Simulation summary

compound	space group	theory	crystallographic density D$_x$ [g cm⁻³]	average nearest-neighbor distance ⟨d$_{NN}$⟩ [Å]	a-axis length [Å]	lattice constant b [Å]	lattice parameter c [Å]	In-site bond length averaged over the 4 nearest neighbours [Å]
orthorhombic Ba$_2$LaCu$_2$InO$_7$	Pmm2	PBEsol	6.759	2.136	3.851	12.53	3.908	2.121